Computed values

wurtzite-type AlN with calcium substituted on 16.7% and germanium on 16.7% of the cation sites, zero external stress, random alloy modelled by one Al32Ca8Ge8N48 SQS by LDA (remark: the same calculation in r2SCAN+rVV10 missed its lab check) -> square of the thickness-mode electromechanical coupling factor kt 6.0 %
bare TiN(100) slab, reaction RuCp2 → C10H9Ru* + H* (by C-H scission, on the surface's metal atoms; RuCp2 = bis(cyclopentadienyl)ruthenium) at a full inhibitor layer of ethanol (bound by EtOH → C2H5O* + ½ H2; 6.7 per nm²), 1.78 nm² of surface per supercell by r2SCAN+rVV10 (remark: not checked against measurements; from a constrained structure, not a true saddle) -> ΔETS (vs. separated reactants) 2.55 eV, ΔE‡ (from the adsorbed state) 3.05 eV, increase in TS energy caused by the inhibitor, relative to the uninhibited surface, each at its best site 1.80 eV
bare Ru(0001), MoOF4 adsorbed, 1.01 nm² cell by rev-vdW-DF2//r2SCAN+rVV10 (remark: this method missed its lab check on desorption; the adsorbed molecule has a nearly broken bond) -> molecular adsorption energy, E(surface + molecule) − E(surface) − E(molecule) -1.83 eV
bare monoclinic HfO2(-111), surface Hf atom (bonded to 6 O, and to O of the adsorbate; 1.4 Å below the adsorbate-free surface's top heavy atom) beside intact adsorbed MoO2Cl2, coverage 0.76 per nm² by PBEsol ΔSCF on r2SCAN+rVV10 geometries (remark: its lab check passed, but had no case like this; less sure for a transition metal in a compound) -> Hf 4f7/2 core-level shift with respect to the substrate line -0.06 eV
w-AlN, Si-on-N substitution by r²SCAN -> Bader charge of the Si atom in charge state +5 1.69 e, Bader charge of the Si atom in charge state +3 -0.18 e, Bader charge of the Si atom in charge state +1 -1.69 e, Bader charge of the Si atom in charge state -1 -2.86 e
Ni2Si (Pnma, orthorhombic), interstitial H diffusion, tunneling neglected, along the fastest direction [010] by r2SCAN+rVV10 + harmonic transition-state theory on rescaled r2SCAN geometries and vibrations (remark: not checked against measurements; reaching this path from the most stable site may cost more) -> log10 of the diffusion coefficient in m²/s at 100 °C -12.7, log10 of the diffusion coefficient in m²/s at 400 °C -9.7, log10 of the diffusion coefficient in m²/s at 800 °C -8.3, diffusion activation energy Q (from the slope of the Arrhenius plot at 400 °C) 0.50 eV, base-10 logarithm of the Arrhenius prefactor for diffusion in m²/s at 400 °C -6.0
gas-phase negative ion formation via e⁻ + BF3(OH2) → BF2(OH2) + F⁻ by CCSD(T)//ωB97X-D3(BJ) (remark: not checked against measurements) -> thermodynamic threshold energy at 0 K 4.08 eV
elementary step CHNH* + * → CNH* + H* on CoSi2(111) with Si termination by optB88-vdW//rev-vdW-DF2 (remark: not checked against measurements) -> surface reaction energy ΔE, each adsorbate in its own cell 0.56 eV
aqueous [NiF3(H2O)3], octahedral, doublet by B3LYP-D4/C-PCM with 12 explicit outer waters -> average Ni–F bond length 1.824 Å, Ni–water bond distance (avg.) 2.061 Å, number of hydrogen bonds donated to outer-sphere water molecules 5, number of solute–outer water hydrogen bonds with the solute as acceptor 3
dissociation of Al(CH3CH(CH2)CH3)I2* into AlI2* and CH3CH(CH2)CH3* on Al-terminated γ-TiAl(110) by RPBE//rev-vdW-DF2 (remark: this method puts whole depositions too far uphill) -> surface reaction energy ΔE, each adsorbate in its own cell -0.02 eV
oxidation of the Si-Si linkage in SiH2(OH)-SiH3 (a molecular model of silicon) in aqueous media with H2O2 as the oxidant, 1 M etchant, +3 explicit H2O, multi-step oxidation by ωB97M-V/C-PCM//B3LYP-D4 (remark: this method missed its lab check; the change with temperature is unreliable) -> log10 of the reaction rate per bond in 1/s from the Eyring equation at 80 °C with 1 M etchant -1.3
gaseous MoH2F4⁻, doublet, anion of: tetrafluorodihydridomolybdenum by ωB97X-D3(BJ) -> zero point energy (ZPE) 0.634 eV, lowest vibrational frequency in the harmonic approximation 151 cm-1, ω_max (harmonic) 2074 cm-1
gas-phase reaction Si(OMe)3(OAc) → Si(OMe)3 + OAc by PBE0-D3(BJ) -> shortest Si-O bond length to the leaving ligand in the reactant 1.673 Å, max. Si-O bond length, leaving ligand in reactant 2.914 Å, total bond order to the leaving ligand (Wiberg-Mayer analysis) 0.69, reciprocal of the compliance constant of the bond that breaks 374 N/m, Σq_Bader over the atoms of the leaving ligand, reactant state -0.84 e, ΔE_elec for dissociation into unrelaxed fragments 535 kJ mol⁻¹
the bcc Mo(110) / 7 atomic planes of Ta-terminated WC-type TaN(0001) / bcc Mo(110) junction, listed from the bottom up, matched at 15:14:15 surface cells, strained by up to 0.9%, close-packed rows parallel by r²SCAN (remark: an idealized interface) -> interlayer separation, TaN to upper molybdenum 2.37 Å, minimum N-Mo distance at the interface between the TaN and the upper Mo 3.87 Å, minimum Ta-Mo distance at the interface between the TaN and the upper Mo 2.72 Å
IrO2 (P42/mnm), (100) top surface, current in that plane and perpendicular to [001], single crystal with fully diffuse surfaces by r2SCAN + a Boltzmann size-effect model (remark: not checked against measurements; its bulk resistivity comes from a calculation that missed its lab check) -> resistivity of a 5 nm wide square wire at 295 K 25.9 μΩ-cm, resistivity of a 10 nm wide square wire at 295 K 16.8 μΩ-cm, resistivity of a 20 nm wide square wire at 295 K 11.9 μΩ-cm
S substituting for Co at the coincidence interface of Si-terminated CoSi2(111) with bcc Ta(110), substituting on the most compressed Co site, one solute atom per 1.22 nm², matched at 5:8 surface cells, rotated by 24.7°, Ta strained by 0.5% and -1.5% by r²SCAN (remark: not checked against measurements; an idealized interface, with no sites tried inside the Ta) -> ΔE_seg from a substitutional site in bulk CoSi2 (negative = attractive) 1.03 eV